First-principles data

[PBEsol] AlB2-type TiB₂: theoretical band gap = 0.00 eV [measured: band gap 0 eV (a metal, no gap)]
[PBEsol+D3] Al₃GaP₄ (P-43m, #215): theoretical band gap = 1.56 eV
[PBE+D3(BJ)] LiO₄I (I4₁/a, #88), atomically thin sheet, 2-layer-thick film: theoretical band gap = 1.97 eV
[HSE06@PBE] cubic SrF₂ (111), d_slab = 10.0 Å: theoretical band gap = 8.45 eV
[HSE03] Al₂PAs (11-20) (R3m, #160), d_slab = 7.9 Å: theoretical band gap = 1.77 eV
[PBE] CdTeMoO6 (P-421m): theoretical band gap = 3.00 eV [measured: band gap 3.59 eV (tetragonal)]
[PBEsol] CsKPtCl3Br3 (R3m), (11-20) surface, 3.7 Å film: theoretical band gap = 1.83 eV
[optB88-vdW] AlInSc₃N₅ (Imm2, #44): theoretical band gap = 1.11 eV
[HSEsol] vacancy-ordered double perovskite Rb₂TiCl₆ (111) (Fm-3m, #225), d_slab = 11.8 Å: theoretical band gap = 3.54 eV
[r2SCAN0] YSc₂F₉ (P-3m1, #164): theoretical band gap = 10.30 eV
[HSE06@PBE] SnGePI (Pmn2₁, #31): theoretical band gap = 1.31 eV
[WC] wurtzite ZnS (10-10) (P6₃mc, #186), d_slab = 9.8 Å: theoretical band gap = 2.55 eV [measured: bulk ZnS (2H, P63mc): band gap 3.91 eV (2 K, gap at Gamma)]
[r2SCAN+D4] CdMg3Zn2Se6 (P3m1): theoretical band gap = 1.90 eV
[r2SCAN] In₃P₂Sb (I-4m2, #119): theoretical band gap = 0.30 eV
[PBE0@PBE] WMoS₃Se (Cm, #8), atomically thin sheet, layer number N = 1: theoretical band gap = 3.04 eV
[PBE] HfPtBi (110) (I4mm, #107), d_slab = 4.8 Å: theoretical band gap = 0.00 eV